[HISS] orthorhombic ZrNb2Co4Ge4 (Immm, No. 71): calculated E_g = 0.00 eV
[PET-OMat-S (machine-learned potential)] monoclinic Hg3Zn3Se4Te2 (Cm, No. 8), point defect Zn(i)^0, 36-atom supercell, referenced to the pure elements: E_form = 0.45 eV
[PET-OMat-S (machine-learned potential)] hexagonal MgSc4C2S (P-6m2, No. 187), point defect V(Sc)^0 (6-fold site), 32-atom supercell, referenced to the pure elements: E_form = 4.89 eV
[r²SCAN] stannite Cu2CdSnTe4, point defect Mg(Cu), 1 of 8 replaced: calculated largest gap near E_F = 0.547 eV, calculated energy of the lowest unoccupied state relative to the highest occupied state = 0.000 eV
[PET-OMAD-S (machine-learned potential)] tetragonal Mg3Cd3La8Ge2 (I4/mmm, No. 139): transverse sound velocity v_t of the polycrystalline aggregate = 1.424 km s⁻¹, Debye characteristic temperature from elastic data = 157.2 K
[HSE06] monoclinic MgCd3S3Se (Cm, No. 8): calculated E_g = 2.21 eV
[r²SCAN] monoclinic LuWO4 (P2/c, No. 13), (010) slab, slab thickness = 11.0 Å: electron work function = 3.55 eV
[HSE06] Sr2Ni2As2N (P-1): calculated E_g = 0.00 eV
[HISS] tetragonal Ta3Nb4Mn (P4/mmm, No. 123), (110) slab, slab thickness = 9.1 Å: calculated E_g = 0.00 eV
[HSE12s] Hf2CoCu3Al2 (P3m1), neutral Al-on-Cu antisite (next to 3 Al, 1 Co, 3 Cu and 4 Hf), 32-atom cell: average DOS within approximately ±0.4 eV of the Fermi level = 0.332 states/eV per atom
[HSE06] CuAlSe2 (P42/m), neutral Al vacancy, 32-atom cell (remark: doubtful: the cell, or its vacuum, may be too small for this result): calculated largest gap near E_F = 2.567 eV [expt.: undoped CuAlSe2 (chalcopyrite, I-42d): band gap = 2.67 eV (298 K)]
[r²SCAN] cubic TiNbWAl (F-43m, No. 216), point defect Ti(W)^0, 32-atom supercell, referenced to the pure elements: E_form = 0.53 eV
[PBEsol] GdNbO4 (I41/amd): formation energy from the elements = -3.15 eV per atom
[PBEsol] α-Sr2VO4, point defect Cd(Sr), 1 of 10 replaced: a-axis length = 3.761 Å, unit-cell parameter c = 12.57 Å, ⟨d⟩ from the doped site to its 9 NNs = 2.629 Å, atomic volume change ΔΩ/Ω_0 = -0.860 %
[HSE12s] monoclinic ScBi3O6 (P21/c, No. 14), (010) slab, slab thickness = 12.3 Å (remark: doubtful: the cell may not be fully relaxed): valence band maximum below the vacuum level = 6.24 eV
[MGGAC] monoclinic NaH2S2O4 (C2, No. 5), point defect Se(S) (2-fold site), 1 of 8 replaced: calculated largest gap near E_F = 4.450 eV, calculated energy of the lowest unoccupied state relative to the highest occupied state = 4.450 eV
[PBEsol] Pd9ZnBi2 (P4/mmm): formation energy from the elements = -0.30 eV per atom
[PET-MAD-S 1.6 (machine-learned potential)] rhombohedral Ba2SrCu3As3 (R32, No. 155): mean atomic volume = 24.4 A^3/atom
[LDA] tetragonal Ni8Cu (I4/mmm, No. 139): magnetization M = 0.48 μB per atom
[BEEF-vdW] SrMg2Y (P4/mmm), neutral Sr vacancy, 32-atom cell: average DOS within approximately ±0.4 eV of the Fermi level = 0.994 states/eV per atom
[EAM (force field)] rhombohedral Cu4Al3 (R3m, No. 160): lowest zone-centre optic mode frequency (negative when imaginary) = 59.12 1/cm
[r²SCAN] hexagonal Y3PtAl3Ge2 (P-62m, No. 189), point defect Al(Ge)^0, 27-atom supercell, referenced to the pure elements: E_form = 0.70 eV
[N12] rhombohedral Ga2AlAs3 (R3, No. 146), point defect Si(Al) (site 1 of 2), 1 of 8 replaced (remark: doubtful: it includes the strain energy of another functional's geometry): substitution energy = 1.36 eV
[MGGAC] monoclinic NbW3S4Te4 (Pm, No. 6): average DOS within approximately ±0.4 eV of the Fermi level = 0.342 states/eV per atom
[r²SCAN] monoclinic CaAg2ZnF8 (C2/m, No. 12), point defect Cu(i)^0, 24-site supercell: average DOS within approximately ±0.4 eV of the Fermi level = 0.236 states/eV per atom, DOS spin polarization near E_F = -70.37 %, total spin moment per cell = 3 μB, highest spin magnetic moment among all atomic sites = 0.765 μB
[r²SCAN] IrPd2Sn4, slab cut parallel to the (10-11) plane, ≈11-Å-thick layer with the outermost Sn substituted by Ge, indices in the ordered crystal's lattice basis: average DOS within approximately ±0.2 eV of the Fermi level = 0.394 states/eV per atom
[PBEsol] FeB-type HfSi: average DOS within approximately ±0.4 eV of the Fermi level = 0.273 states/eV per atom
[PET-OMat-S (machine-learned potential)] tetragonal Hf4NiSi (I422, No. 97), point defect Au(Ni), 1 of 4 replaced: substitution energy = -0.22 eV
[rev-vdW-DF2] Sc5CN4 (I4/m), (001) surface, 9.0 Å film: electron work function = 4.36 eV
[r²SCAN] rhombohedral Ag5Al3 (R3m, No. 160), point defect In(Ag) (site 4 of 5), 1 of 20 replaced: average DOS within approximately ±0.4 eV of the Fermi level = 0.269 states/eV per atom
[r²SCAN] tetragonal Zr3Nb3C2N4 (P4mm, No. 99), point defect Ta(Nb) (site 1 of 3), 1 of 12 replaced: average DOS within approximately ±0.4 eV of the Fermi level = 0.341 states/eV per atom
[LDA] GeC2Sn3Si2 (P1): calculated E_g = 0.42 eV